Calculated properties

Rh2CuGe (Fm-3m) by PBEsol -> formation energy per atom -0.40 eV atom⁻¹
cubic Li3Sb, +1.2% shear strain between [110] and [001] by PBEsol+SOC -> theoretical band-gap energy 0.50 eV [observed: unstrained Li3Sb (β, Fm-3m): band gap 1.25 eV]
ordered BaZr0.5Hf0.5O3 (P4/mmm) by PBEsol -> softest optical mode frequency at q = 0 (negative if unstable) 78.98 cm^-1
HfS2 (R-3m) by RPA@r2SCAN -> relative energy (octahedral 1T polymorph taken as zero) 7.88 meV/atom
GaBPSb (I2_12_12_1) by r²SCAN -> formation energy per atom -0.03 eV atom⁻¹
NiAs-type AlAs (P6_3/mmc), +1% uniaxial strain along [0001] by BEEF-vdW -> density of electronic states g(E) within roughly 0.2 eV on either side of the Fermi level 0.218 states/eV per atom, average Fermi velocity 6.463 10⁵ m/s, E_strained − E_unstrained 0.621 meV/atom, uniaxial stress σ (positive in tension) 0.886 GPa
ordered Cd0.25Hg0.375Zn0.375S (P3m1) by r²SCAN -> formation energy per atom -0.63 eV atom⁻¹
Co2NbSi2 (I4/mmm) by HSE06 -> theoretical band-gap energy 0.00 eV
ordered In0.25Ga0.75Te0.75S0.25 (P3m1), -2% biaxial strain in the (0001) plane by r2SCAN+D3(BJ) -> strain perpendicular to the (0001) plane 1.153 %
MgO2 (Pa-3), -0.5% biaxial strain in the (001) plane by r²SCAN (remark: without LO-TO splitting) -> highest Γ-point phonon frequency 913 cm^-1
SnAlF5 (Immm) by r²SCAN (remark: without LO-TO splitting) -> highest Γ-point phonon frequency 607 cm^-1
MgHgSe2 (Pmn21) by HSE06 -> average volume per atom 25.7 A^3/atom